Simulation summary

Formula & Space group & Case & Theory & Isomer shift against NpAl2 (Np) [mm/s] \\
\hline
K2NpS6Tl3 & No. 12 & 237Np Mössbauer spectroscopy & r2SCAN+rVV10 & -47 \\
TlMgNpBr6 & P-31c & 237Np Mössbauer spectrum & DFT (r2SCAN) & 29 \\
Rb2BaNpS4 & P2/m & 237Np Mössbauer spectrum & r2SCAN+rVV10 & -1 \\
Cl6GaIn2Np & No. 146 & 237Np Mössbauer spectroscopy & DFT (r2SCAN) & 29 \\